DFT results

DFT (r2SCAN) predicts that a Ga atom (with a share of the trapped electrons; neighbours O at 1.85, 1.87 and 1.90 Å; nearest metal In at 2.65 Å; 1.79 Å from the defect) at an O vacancy (charge 0; the missing O was bonded to 3 In and 1 Ga; nearest metals In at 1.7 Å, Ga at 1.8 Å, In at 2.4 Å, In at 2.6 Å and Zn at 3.3 Å) in low-density amorphous structure of InGaZnO₄ at 5.53 grams per cubic centimetre (remark: not checked against measurements; a learned potential made the glass; with the core hole its sign may differ) has a Ga 1s XPS binding energy shift (initial-state approximation) referenced to the mean of all Ga sites in the defect-free film of -0.05 eV and a Ga 1s BE shift (initial state only, same atom, defective minus pristine) of 0.20 eV.